Simulation summary

r2SCAN+rVV10 run on Cs2LiMnS4 (Fddd) finished: electron mass (along b) = 3.3 m_e, electron mass (along a) = 4.5 m_e, electron mass (along c) = 10 m_e
DFT (r2SCAN) run on Sr2Zn(OH)6 (P21/c) finished: electron mass (at 8° from a) = 0.41 m_e, electron mass (across that direction) = 0.42 m_e
DFT (r2SCAN) run on NdScO3 (Pnma) finished: electron mass (along b) = 1.2 m_e, electron mass (along a) = 2.4 m_e, electron mass (along c) = 3.0 m_e
r2SCAN+rVV10 run on RbInICl (R3m) finished: electron mass (in the ab plane) = 0.35 m_e, electron mass (along c) = 0.48 m_e
r2SCAN+rVV10 run on AcSeCl (Pnma) finished: electron mass (along b) = 0.44 m_e, electron mass (along a) = 0.49 m_e, electron mass (along c) = 0.63 m_e
r2SCAN+rVV10 run on TlCu2IBr2 (P21/m) finished: electron mass (at 4° from [10−1]) = 0.34 m_e, electron mass (along b) = 0.51 m_e, electron mass (at 8° from [101]) = 0.76 m_e
r2SCAN+rVV10 run on Cs4NaPa3Se8 (R-3m) finished: electron mass (in the ab plane) = 1.1 m_e, electron mass (along c) = 0.95 m_e
r2SCAN+rVV10 run on C17H13BF2N2O (P-1) finished: electron mass (at 9° from a) = 20 m_e, electron mass (at 17° from [1−1−1]) = 24 m_e